DFT results

At the DD-PBE0 on HSE06 geometries level, the Sc_Al-N_i complex in AlN (aluminium nitride) (charge +1, spin 1, about Cs symmetry, nucleus: N with 4 Al at 1.84 to 1.91 Å, 2.72 Å from the atom with the most spin, mean of 2 alike) shows an isotropic hyperfine parameter A_iso of ¹⁴N of 2.75 MHz, a ¹⁴N dipolar HFCC A_dip (A∥ = A_iso + 2A_dip) of 0.89 MHz, an e²Qq/h (¹⁴N) of -0.57 MHz and a Voronoi spin population of the atom of 0.029 electrons.